| Crystal | Symmetry | Case | Method | Remark | Result |
|---|---|---|---|---|---|
| alpha-CaF2 | - | interstitial Cr | HSE | a lower state may be missing; this method missed its lab check on levels | PL band width W(300 K) for hole capture by the +1 state 0.89 eV |
| Mg3CdTe4 | P-43m, cubic | Si substituting for Te, an ordered alloy | HSE | - | PL band width W(300 K) for hole capture by the -1 state 0.39 eV |
| MgZn3Se4 | P-43m, cubic | C substituting for Zn, an ordered alloy | HSE | - | PL FWHM (300 K, electron capture, initial charge +2) 0.48 eV |
| cubic Dy2O3 | - | Ce substituting for Dy, on the 8a site with 6 O neighbours at a mean 2.28 Å | HSE | not checked against measurements | PL band width W(300 K) for hole capture by the 0 state 0.71 eV |
| Zn2SnO4 | P4122 | Sr on Sn's site | DD-RSH-CAM | - | PL band width W(300 K) for hole capture by the -1 state 0.65 eV |
| zincblende GaP | - | Au substituting for Ga | DD-RSH-CAM | may be too deep | PL band width W(300 K) for hole capture by the -2 state 0.22 eV |
| MgZn7Se8 | F-43m, cubic | As substituting for Mg, an ordered alloy | HSE | - | PL band width W(300 K) for hole capture by the 0 state 0.50 eV |